## AuCsKPb3RbSn (space group Pc, No. 7), (10-1)-oriented surface, another cut
r2SCAN+rVV10 results
remark: may be polar
surface formation energy: 0.30 J/m^2

## Ca2O6TcTi (space group P2_1/c, No. 14), (112)-oriented surface
r²SCAN results
surface formation energy: 1.39 J/m^2